crystal; case; functional; remark; result
otherwise clean Si(001)-2×1, with its top layer of Ge; reaction H* + H* → H2(g) (recombinative desorption) at neighbouring atoms of two dimers in one row (Ge-H and Ge-H), 2.36 nm² cell; HSE06-D3(BJ)//r2SCAN+rVV10; "not checked against measurements; a state with two lone dangling bonds may have a lower, spin-polarized form"; "net reaction energy to the desorbed, separated products 0.91 eV; reaction energy ΔE before by-product desorption, products adsorbed 0.80 eV; energy needed to release the adsorbed product into the gas phase 0.11 eV"
GaN(11-20) surface without adsorbates; reaction Ge (adatom) + Ga (top layer) → Ge (top layer) + Ga (adatom) (an adatom's exchange into the top layer), 1.14 nm² supercell; rev-vdW-DF2//r2SCAN+rVV10; not checked against measurements; E_rxn -0.53 eV
COOH* ⟶ CO2* + H* at the Si-terminated (011) facet of PtSi (lattice constants b < a < c); -; RPBE//rev-vdW-DF2; not checked against measurements; ΔE_rxn (species adsorbed separately) -0.50 eV
Ru (0001), bare; "reaction SiH2(NEt2)2 → SiH(NEt2)2* + H* (SiH2(NEt2)2 = bis(diethylamino)silane) at a full inhibitor layer of aniline (bound by aniline → C6H6N* + ½ H2; 1.9 per nm²), less one molecule per cell,, surface cell area 1.57 nm²"; r2SCAN+rVV10; not checked against measurements; ΔE_rxn (separated reactants → adsorbed products) -4.04 eV